Simulation summary

## ZnPS3/WSe2 bilayer
HSE06 with r²SCAN's spin-orbit shift results
calculated band gap of WSe2: 1.720 eV
calculated band gap of ZnPS3: 3.430 eV

## WTeSe/GaS bilayer
HSE06 with r²SCAN's spin-orbit shift results
calculated band gap of GaS: 3.297 eV
calculated band gap of WTeSe: 1.493 eV

## HfNI/SnS bilayer
HSE06 with r²SCAN's spin-orbit shift results
calculated band gap of SnS: 2.126 eV
calculated band gap of HfNI: 1.367 eV

## TeO2/SnS2 bilayer
HSE06 with r²SCAN's spin-orbit shift results
calculated band gap of SnS2: 2.457 eV
calculated band gap of TeO2: 3.665 eV

## arsenene/PtO2 bilayer
HSE06 with r²SCAN's spin-orbit shift results
calculated band gap of PtO2: 3.429 eV
calculated band gap of arsenene: 2.117 eV

## GeSe/phosphorene bilayer
HSE06 with r²SCAN's spin-orbit shift results
calculated band gap of phosphorene: 1.554 eV
calculated band gap of GeSe: 1.819 eV

## MoO3/WSi2N4 bilayer
HSE06 with r²SCAN's spin-orbit shift results
remark: unreliable, as it has next to no gap
calculated band gap of WSi2N4: 2.730 eV
calculated band gap of MoO3: 3.037 eV

## MoTe2/MoSSe bilayer
HSE06 with r²SCAN's spin-orbit shift results
calculated band gap of MoSSe: 1.938 eV
calculated band gap of MoTe2: 1.367 eV

## HfS3/SnS2 bilayer
HSE06 with r²SCAN's spin-orbit shift results
calculated band gap of SnS2: 2.457 eV
calculated band gap of HfS3: 1.937 eV

## GaS/InSe bilayer
HSE06 with r²SCAN's spin-orbit shift results
calculated band gap of InSe: 2.388 eV
calculated band gap of GaS: 3.297 eV

## GeS/PtSSe bilayer
HSE06 with r²SCAN's spin-orbit shift results
calculated band gap of PtSSe: 2.111 eV
calculated band gap of GeS: 2.380 eV

## BiOI/HfNCl bilayer
HSE06 with r²SCAN's spin-orbit shift results
calculated band gap of HfNCl: 3.373 eV
calculated band gap of BiOI: 2.015 eV

## MoxW1−xS2 (x = 0.5)/PtTeSe bilayer
HSE06 with r²SCAN's spin-orbit shift results
calculated band gap of PtTeSe: 1.131 eV
calculated band gap of Mo0.5W0.5S2: 2.051 eV

## MoxW1−xTe2 (x = 0.25)/SnS bilayer
HSE06 with r²SCAN's spin-orbit shift results
calculated band gap of SnS: 2.126 eV
calculated band gap of Mo0.25W0.75Te2: 1.223 eV

## ZrNI/MoxW1−xS2 (x = 0.75) bilayer
HSE06 with r²SCAN's spin-orbit shift results
calculated band gap of Mo0.75W0.25S2: 2.064 eV
calculated band gap of ZrNI: 1.168 eV

## HfS2/MoTe2 bilayer
HSE06 with r²SCAN's spin-orbit shift results
calculated band gap of MoTe2: 1.367 eV
calculated band gap of HfS2: 2.007 eV

## WSeS/MoSe2 bilayer
HSE06 with r²SCAN's spin-orbit shift results
calculated band gap of MoSe2: 1.795 eV
calculated band gap of WSeS: 1.904 eV

## WSeS/phosphorene bilayer
HSE06 with r²SCAN's spin-orbit shift results
calculated band gap of phosphorene: 1.554 eV
calculated band gap of WSeS: 1.904 eV

## ZrSSe/WSSe bilayer
HSE06 with r²SCAN's spin-orbit shift results
calculated band gap of WSSe: 1.904 eV
calculated band gap of ZrSSe: 1.376 eV

## Sb2Te2Se/BiI3 bilayer
HSE06 with r²SCAN's spin-orbit shift results
calculated band gap of BiI3: 2.164 eV
calculated band gap of Sb2Te2Se: 0.762 eV

## WSeS on GaSe
HSE06 with r²SCAN's spin-orbit shift results
calculated band gap of GaSe: 2.983 eV
calculated band gap of WSeS: 1.904 eV

## MoxW1−xTe2 (x = 0.5)/PtTeSe bilayer
HSE06 with r²SCAN's spin-orbit shift results
calculated band gap of PtTeSe: 1.131 eV
calculated band gap of Mo0.5W0.5Te2: 1.286 eV

## PtTeSe/MoSSe bilayer
HSE06 with r²SCAN's spin-orbit shift results
calculated band gap of MoSSe: 1.938 eV
calculated band gap of PtTeSe: 1.131 eV

## MoxW1−xTe2 (x = 0.75)/MoSTe bilayer
HSE06 with r²SCAN's spin-orbit shift results
calculated band gap of MoSTe: 1.490 eV
calculated band gap of Mo0.75W0.25Te2: 1.328 eV